Simulation summary

## Bi3ScO4S2 (space group Amm2)
GGA-PBEsol results
mean separation ⟨d⟩ between scandium and its 4 closest neighbors: 2.080 angstrom

## ScGa2N3 (space group Cm)
GGA-PBE results
mean separation ⟨d⟩ between scandium and its 4 closest neighbors: 2.073 angstrom

## AlGaSc2N4 (space group Pm)
GGA-PBE results
mean separation ⟨d⟩ between scandium and its 4 closest neighbors: 2.104 angstrom

## Lu2AlScLa4O12 (space group Cm)
GGA-PBE results
mean separation ⟨d⟩ between scandium and its 4 closest neighbors: 2.066 angstrom
mean separation ⟨d⟩ between aluminum and its 4 closest neighbors: 1.820 angstrom

## Sc2GaInO6 (space group Cm)
GGA-PBEsol results
mean separation ⟨d⟩ between scandium and its 4 closest neighbors: 2.047 angstrom

## AlScO3 (space group Cm)
GGA-PBEsol results
mean separation ⟨d⟩ between scandium and its 4 closest neighbors: 2.061 angstrom

## BiSc3O4Se2 (space group Amm2)
GGA-PBE results
mean separation ⟨d⟩ between scandium and its 4 closest neighbors: 2.085 angstrom